orthorhombic PtIrSi2 [No. 31] was studied in vdW-DF-cx (remark: doubtful: it includes the strain energy of another functional's geometry), where its formation enthalpy equals -0.74 eV per atom.
monoclinic Cu4CdMgSi2Se8 [No. 6] was studied in PBE (remark: doubtful: it includes the strain energy of another functional's geometry), where its formation enthalpy equals -0.45 eV per atom.